Task: estimate the ωB97X-D3(BJ) result for the gas-phase addition pathway from WO<sub>2</sub>Cl<sub>2</sub> + Si<sub>2</sub>H<sub>6</sub> to W(SiH<sub>3</sub>O)<sub>2</sub>Cl<sub>2</sub>.
Answer: r(Si···Si) in the product, broken bond 5.40 Å, product-state Si–Si bond order from Mayer analysis (bond broken in the reaction) 0.00, length of the newly formed Si–O bond in the product 1.66 Å, Mayer's bond order for the new silicon-oxygen bond in the reaction product 1.02, net atomic charge of W in the product from Hirshfeld population analysis 0.66 e and net atomic charge on the product's reaction-site Si from Hirshfeld population analysis 0.39 e

Task: estimate the r2SCAN-D4//ωB97M-V result for the gas-phase reaction In(NEtMe)3 + H2S → In(NEtMe)2(SH) + HNEtMe (remark: not checked against measurements; the reactants first form a complex; the barrier from the reactants' complex may be much higher).
Answer: ΔH^‡ at 298 K for one step, referenced to isolated reactants -46.5 kJ/mol

Q: What does transition-state theory on ωB97M-V//r2SCAN+rVV10 give for the reaction O-H* + Hf(OiPr)4 → O-Hf(OiPr)3* + iPrOH (Hf(OiPr)4 = tetraisopropoxohafnium) at a full inhibitor layer of bis(dimethylamino)dimethylsilane (bound by SiMe2(NMe2)2 + H* → SiC4H12N* + C2H7N; 2.1 per nm²) on a-SiO<sub>2</sub> (4.1 OH/nm²) (surface cell area 1.45 nm², p = 10 Pa) (remark: not checked against measurements; one patch of a glass that a learned potential made; the separated products may be too high; the slab has a lower form; with estimated vibrations)?
A: The Arrhenius-form activation energy for release of the gaseous product from the surface at 250 °C is 0.67 eV and the log10 k in s⁻¹ for the product desorption step at 250 °C is 11.1.

Q: What does ωB97M-V//r2SCAN+rVV10 give for the etch step *Ti + *OH + HCl(g) + H2O(g) → *Ti-Cl + H2O(g) + H2O(g) (HCl turning OH into H2O, with H2O as the proton's relay) on anatase TiO<sub>2</sub>(001) hydroxylated to 4.7 terminal OH per nm² (1.28 nm^2 surface supercell) (remark: not checked against measurements)?
A: The E<sub>coads</sub> of both molecules before reaction (negative if bound) is -0.94 eV, the reaction energy ΔE = E(separated products) − E(separated reactants) is -0.06 eV, the final-state energy before desorption, relative to the separated reactants is -1.45 eV and the total desorption energy of both gaseous products is 1.39 eV.

Task: estimate the r2SCAN+rVV10 result for wurtzite AlN:Zr with 6.25% cation-site substitution and 2.08% of cation sites vacant for charge compensation (zero stress, one Al<sub>44</sub>Zr<sub>3</sub>N<sub>48</sub> SQS supercell, coherent switching path through the planar layered-hexagonal structure) (remark: not checked against measurements).
Answer: polarization reversal barrier 162.3 meV per formula unit, ΔE between final and initial polarization states, E<sub>final</sub> − E<sub>initial</sub>, with dopants kept on their original sites 0.1 meV per formula unit and half of the polarisation reversal 2P_s along the c-axis 125.7 μC cm⁻²

Task: estimate the ωB97M-V//r2SCAN+rVV10 result for the reaction Hf* + 4 F* + 2 SiH4(g) → Hf vacancy + HfH2F2(g) + 2 SiH3F(g) at a top Hf atom (originally bonded to 6 F) on amorphous-phase HfF<sub>4</sub> (1.39 nm^2 surface supercell) (remark: r2SCAN+rVV10 missed its lab check on which materials etch; one site of one small amorphous model).
Answer: overall energy of reaction per atom etched 5.04 eV

Q: What does r2SCAN + SOC + Boltzmann transport give for Au3In (space group Pmmn) (with the a axis shorter than b) (remark: the same calculation in r2SCAN missed its lab check)?
A: The electron mean free path λ along a at 295 K, from the ρλ product and the phonon-limited resistivity is 7.54 nm, the electron mean free path λ along b at 295 K, from the ρλ product and the phonon-limited resistivity is 6.30 nm, the electron mean free path λ along c at 295 K, from the ρλ product and the phonon-limited resistivity is 7.05 nm, the current-weighted electron MFP along a at 295 K is 8.02 nm, the current-weighted average electronic mean free path in the b direction at 295 K is 6.85 nm and the current-weighted average electronic mean free path in the c direction at 295 K is 7.49 nm.

Q: What does r²SCAN give for an O atom (bonded to 2 In and 1 Zn; to 2 In and 2 Zn without the defect; 1.78 Å from the defect) at interstitial H (charge +1; as a hydroxyl; nearest metals Zn at 2.3 Å, In at 2.5 Å, Zn at 2.6 Å, In at 2.7 Å and Zn at 3.2 Å) in amorphous indium gallium zinc oxide with an atomic ratio of In:Ga:Zn = 1:1:2 (remark: such values missed their lab check; a learned potential made the glass)?
A: The C_Q (e²qQ/h) of ¹⁷O is 4.02 MHz and the quadrupolar asymmetry parameter η<sub>Q</sub> is 0.86.

Task: estimate the HSE result for iridium-doped penta-PdS<sub>2</sub> monolayer, iridium on the palladium site, free-standing (remark: such sites, shapes and spins missed their lab check).
Answer: total spin magnetization for charge state +1 0.0 Bohr magnetons, nearest-neighbor Ir–S distance in charge state +1 2.16 Å, net Bader charge of Ir in the +1 charge state 0.46 e, total spin magnetization for charge state 0 1 Bohr magnetons, nearest-neighbor Ir–S distance in charge state 0 2.24 Å and net Bader charge of Ir in the 0 charge state 0.43 e

Task: estimate the r2SCAN + Landauer transport result for the bcc Mo(110) / about 10 Å of melt-quenched Ta / bcc Mo(110) junction (2 small samples computed, value for the lowest in energy, bottom layer written first and top layer last, close-packed atomic rows parallel) (remark: this method missed its lab check on sharp joins of pure metals; a learned potential made the glass; the film has at least partly crystallized).
Answer: area-normalized resistance 1.38 fΩ m², average reflection probability R 61.5 % and Landauer conductance divided by cross-sectional area 0.4456 ×10¹⁵ S/m²

Task: estimate the r2SCAN-D4//ωB97X-D3(BJ) result for the gas-phase dissociative ionization e⁻ + RhH(PF3)4 → Rh(PF3)4 + H⁺ + 2 e⁻ (remark: not checked against measurements).
Answer: 0 K thermochemical threshold energy 16.73 eV

Task: estimate the rev-vdW-DF2 result for AlH(Me-amd) on Ru(0001) (Me-amd: N,N'-dimethylacetamidinate).
Answer: sum of net atomic Bader charges over the adsorbate 0.82 e, change in work function due to adsorption of one adsorbate per 1.02 nm² -1.53 eV and harmonic ν<sub>max</sub> of the adsorbate 3053 1/cm

Task: estimate the LAK on r2SCAN geometries result for a Ga atom (bonded to 4 O at 1.82 to 1.94 Å) in amorphous indium gallium zinc oxide with an atomic ratio of In:Ga:Zn = 2:1:1 (quenched, defect-free, sample ID 2) (remark: such values missed their lab check; a learned potential made the glass).
Answer: C_Q(⁷¹Ga) 18.7 MHz

Q: What does B2GP-PLYP-D3(BJ)//ωB97X-D3(BJ) give for the dipolar dissociation (DD) channel e⁻ + Y(OH)<sub>2</sub> → [OH]⁻ + [Y(OH)]⁺ + e⁻ (gas phase) (remark: not checked against measurements)?
A: The 0 K thermochemical threshold energy is 9.32 eV.

Task: estimate the HSE06 on r2SCAN geometries result for an H atom (neighbours Zn at 1.73 Å (which has 4 O), In at 1.87 Å (5 O); nearest O at 2.36 and 2.39 Å) at interstitial H (charge 0; as H on metal; nearest metals Zn at 1.7 Å, In at 1.9 Å, In at 2.8 Å, Zn at 2.9 Å and Zn at 3.0 Å) in amorphous indium gallium zinc oxide with an atomic ratio of In:Ga:Zn = 3:1:2 (remark: a learned potential made the glass; the structure isn't a minimum in HSE06; this form is never the stable one in HSE06).
Answer: s contribution to the local spin moment in the PAW sphere 0.132 electrons

Task: estimate the r2SCAN+rVV10 result for the reaction SiH4(g) → SiH3* + H* (dissociative adsorption; SiH3 goes to the As atom and H to the Ga atom) at two top atoms that surface each other across a trough (bare Ga and bare As) on clean GaAs(110) (1.35 nm² cell).
Answer: d(Si–As) at the TS (bond formed) 2.45 Å, d(H–Ga) at the TS (bond formed) 1.64 Å, d(Si–H) at the TS (bond cleaved) 2.02 Å and lower bound on the imaginary frequency of the transition state 125 1/cm